DFT results

interstitial oxygen close to the interface of m-HfO2(001) with amorphous SiO2, 0.1 Å into the monoclinic HfO2 from interface 1, bonded to 1 O at charge +2, bonded to 2 Si at charge -2 by HISS (remark: one site in one model; includes a wider rearrangement of the stack; the defect moves or rebonds away from this site; not converged with the cell's size; its depth differs with its charge; the same calculation in HSE06 missed its lab check) → transition level above valence band of monoclinic HfO2 (+2/-1) 2.51 eV